Simulation summary

tetragonal dichromium boride, Br(B) center, on 1 of 8 sublattice sites by PBEsol+DMFT => largest lasting moment of a d shell in the paramagnet 0.292 μB, largest instantaneous moment of a d shell 1.992 μB